Q: What does DFT-r2SCAN give for Ge<sub>3</sub>La<sub>2</sub>Zn<sub>5</sub> (Ibam)?
A: The wavelength of the dip in reflectivity is 480 nm and the reflectance at the local minimum of the reflection spectrum is 54 %.

Q: What does r2SCAN+rVV10 give for I<sub>8</sub>Pb<sub>3</sub>Tl<sub>2</sub> (C2/m)?
A: The average Bader volume of Tl is 34.2 Å^3, the average Bader volume of Pb is 26.8 Å^3 and the average Bader volume of I is 51.5 Å^3.

Task: estimate the DFT-r2SCAN result for AlIn<sub>4</sub>Y<sub>5</sub> (P4/mmm) (remark: metallic, and in good metals electrons carry most of the heat).
Answer: B/G 2.58, v<sub>l</sub> 3.98 km s⁻¹, v<sub>t</sub> 2.01 km s⁻¹, average sound velocity 2.26 km s⁻¹, Debye temp. 227 K and κ<sub>L</sub>,min 0.51 W m-1 K-1

Task: estimate the r2SCAN+U+rVV10 result for Br<sub>8</sub>KMnSr<sub>2</sub> (P2/m).
Answer: shortest Mn–Br bond length 2.49 Å, shortest Sr–Br bond length 3.00 Å and shortest K–Br bond length 3.09 Å

Q: What does DFT-r2SCAN give for Cu<sub>4</sub>Si<sub>4</sub>Y<sub>2</sub>Zr (Immm)?
A: The silicon 3p occupation number per atom is 3.3 and the occupied Si 3p band center relative to the Fermi level is -3.34 eV.

Task: estimate the DFT-r2SCAN result for BLi<sub>2</sub>NaO<sub>8</sub>P<sub>2</sub> (P-1).
Answer: average Bader volume of Na 8.6 Å^3, average Bader volume of Li 3.1 Å^3, average Bader volume of B 1.1 Å^3, average Bader volume of P 2.8 Å^3 and average Bader volume of O 15.7 Å^3

Q: What does DFT-r2SCAN give for BaCuGeSi<sub>2</sub>Sr (Fmmm)?
A: The absorption cross section per particle volume (C<sub>abs</sub>/V) for a small sphere immersed in water, 400 to 700 nm is 11 μm²/μm³ and the absorption cross section per particle volume (C<sub>abs</sub>/V) for a small sphere immersed in water, 700 to 1350 nm is 5.3 μm²/μm³.

Task: estimate the r2SCAN + SOC result for monocalcium ferrite (Pnma).
Answer: MAE/V 0.50 MJ/m³ and magnetic anisotropy energy (MAE) 0.12 meV per magnetic atom